Relaxed structures from a DFT study of a 6-layer stack of BN in Ab Bc Ab Bc Ca Ab stacking; sites lettered from the bottom, anions in capitals

They can include metastable forms, forms that only their symmetry keeps from distorting, and reference structures, such as a clean host or a free molecule. Many lattices were held, and may come from another functional.

A free-standing sheet (6 B and 6 N atoms), relaxed in r2SCAN+rVV10:
12
Lattice="2.1632 -1.2489 0 2.1632 1.2489 0 0 0 30" pbc="T T F"
N 0 0 6.832
B 1.442 0 6.834
N 1.442 0 10.109
B 2.884 0 10.109
N 0 0 13.37
B 1.442 0 13.37
N 1.442 0 16.628
B 2.884 0 16.629
B 0 0 19.892
N 2.884 0 19.891
N 0 0 23.169
B 1.442 0 23.168

A free-standing sheet (6 B and 6 N atoms), relaxed in rev-vdW-DF2:
12
Lattice="2.1726 -1.2544 0 2.1726 1.2544 0 0 0 30" pbc="T T F"
N 0 0 6.84
B 1.448 0 6.841
N 1.448 0 10.112
B 2.897 0 10.112
N 0 0 13.37
B 1.448 0 13.37
N 1.448 0 16.627
B 2.897 0 16.628
B 0 0 19.889
N 2.897 0 19.888
N 0 0 23.161
B 1.448 0 23.16

A free-standing sheet (6 B and 6 N atoms), relaxed in optB86b-vdW:
12
Lattice="2.1739 -1.2551 0 2.1739 1.2551 0 0 0 30" pbc="T T F"
N 0 0 6.871
B 1.449 0 6.872
N 1.449 0 10.129
B 2.899 0 10.129
N 0 0 13.376
B 1.449 0 13.376
N 1.449 0 16.621
B 2.899 0 16.622
B 0 0 19.872
N 2.899 0 19.871
N 0 0 23.13
B 1.449 0 23.13

A free-standing sheet (6 B and 6 N atoms), relaxed in LDA:
12
Lattice="2.156 -1.2447 0 2.156 1.2447 0 0 0 30" pbc="T T F"
N 0 0 6.927
B 1.437 0 6.93
N 1.437 0 10.155
B 2.875 0 10.155
N 0 0 13.383
B 1.437 0 13.383
N 1.437 0 16.612
B 2.875 0 16.613
B 0 0 19.846
N 2.875 0 19.845
N 0 0 23.075
B 1.437 0 23.073
